Computed values

Crystal; Space group; Functional; Remark; Mixing energy relative to Ti₂N₂O and Zr₂N₂O in the C2/m structure [meV per atom]
Ti₃ZrN₄O₂; Cm, no. 8; MS-B86bl; doubtful: it includes the strain energy of another functional's geometry; -2.533